Simulation summary

Heusler TiCo2Sn(110) surface (space group Fm-3m), slab thickness = 8.5 Å; PBEsol; mean distance to the nearest neighbour 2.445 Å; distance between the film's outermost nuclei 6.865 Å; shortest distance between two atoms 2.353 Å
tetragonal YOCl(100) surface, slab thickness = 3.9 Å; r²SCAN; mean distance to the nearest neighbour 2.390 Å; distance between the film's outermost nuclei 2.909 Å; shortest distance between two atoms 2.163 Å
Au3Sb2(11-20) surface (space group R-3m), slab thickness = 7.9 Å; r²SCAN; mean distance to the nearest neighbour 2.747 Å; distance between the film's outermost nuclei 5.881 Å; shortest distance between two atoms 2.722 Å
CaLa4Au5(101) surface (space group P4/mmm), slab thickness = 10.8 Å; r²SCAN; mean distance to the nearest neighbour 3.092 Å; distance between the film's outermost nuclei 9.845 Å; shortest distance between two atoms 2.994 Å
Pd4Cu3Ga2 (space group P-3m1), (10-10) surface, 3.6 Å film; r²SCAN; mean distance to the nearest neighbour 2.436 Å; distance between the film's outermost nuclei 2.356 Å; shortest distance between two atoms 2.314 Å
Fe2Pt3Ni(110) surface (space group P4/mmm), slab thickness = 3.8 Å; r²SCAN; mean distance to the nearest neighbour 2.546 Å; distance between the film's outermost nuclei 2.004 Å; shortest distance between two atoms 2.344 Å
MgSbSe2I(100) surface (space group C2/m), slab thickness = 13.2 Å; HSE06; mean distance to the nearest neighbour 2.662 Å; distance between the film's outermost nuclei 11.62 Å; shortest distance between two atoms 2.514 Å
Y4PtZn2Al(11-20) surface (space group R-3m), slab thickness = 7.5 Å; r²SCAN; mean distance to the nearest neighbour 2.969 Å; distance between the film's outermost nuclei 5.278 Å; shortest distance between two atoms 2.774 Å